Simulation summary

crystal & space group & method & modulus of rigidity (G) [GPa] & modulus of elasticity in tension [GPa] \\
\hline
Cs$_{2}$ZrCl$_{6}$ (cesium zirconium chloride) & No. 225 & r²SCAN+rVV10 & 8 & 21 \\